Fe5Co [Cmmm], (021) surface by DFT (r2SCAN) → surface energy 2.76 J/m2